Calculated properties

compound & space group & method & result \\
\hline
ScNi3CuB & P6/mmm & r²SCAN & stiffness coefficient c$_{11}$ 277 GPa; stiffness coefficient c$_{12}$ 111 GPa; stiffness coefficient c$_{13}$ 118 GPa; stiffness coefficient c$_{33}$ 326 GPa; stiffness coefficient c$_{44}$ 63.4 GPa \\
V$_{2}$Ru$_{5}$As & Pbam, No. 55 & r²SCAN & stiffness coefficient c$_{11}$ 469 GPa; stiffness coefficient c$_{12}$ 133 GPa; stiffness coefficient c$_{13}$ 203 GPa; stiffness coefficient c$_{22}$ 410 GPa; stiffness coefficient c$_{23}$ 275 GPa; stiffness coefficient c$_{33}$ 370 GPa \\
Ca$_{3}$Ga$_{4}$Ge$_{2}$ & C2/m, No. 12 & r²SCAN & stiffness coefficient c$_{44}$ 45.0 GPa; stiffness coefficient c$_{55}$ 43.2 GPa; stiffness coefficient c$_{66}$ 44.7 GPa; stiffness coefficient c$_{15}$ -11.8 GPa; stiffness coefficient c$_{25}$ -11.6 GPa; stiffness coefficient c$_{35}$ -23.0 GPa \\
LaY2Ag4Sn4 & Immm & r²SCAN & stiffness coefficient c$_{44}$ 37.1 GPa; stiffness coefficient c$_{55}$ 37.1 GPa; stiffness coefficient c$_{66}$ 53.3 GPa \\
Cr$_{3}$CoB$_{3}$ & Cmcm, No. 63 & r²SCAN & stiffness coefficient c$_{44}$ 212 GPa; stiffness coefficient c$_{55}$ 251 GPa; stiffness coefficient c$_{66}$ 228 GPa \\
Sr$_{6}$IrZn & C2/m, No. 12 & r2SCAN+rVV10 & stiffness coefficient c$_{46}$ 0.2 GPa \\
C$_{16}$H$_{10}$Br$_{12}$ & P$\bar{1}$, No. 2 & r2SCAN+rVV10 & stiffness coefficient c$_{11}$ 19.0 GPa; stiffness coefficient c$_{12}$ 8.7 GPa; stiffness coefficient c$_{13}$ 7.1 GPa; stiffness coefficient c$_{22}$ 24.5 GPa; stiffness coefficient c$_{23}$ 6.0 GPa; stiffness coefficient c$_{33}$ 19.6 GPa \\
Ca$_{2}$MgPtO$_{6}$ & P2$_{1}$/c, No. 14 & r²SCAN & stiffness coefficient c$_{44}$ 84.1 GPa; stiffness coefficient c$_{55}$ 66.2 GPa; stiffness coefficient c$_{66}$ 67.8 GPa; stiffness coefficient c$_{15}$ -3.8 GPa; stiffness coefficient c$_{25}$ -0.4 GPa; stiffness coefficient c$_{35}$ -0.7 GPa \\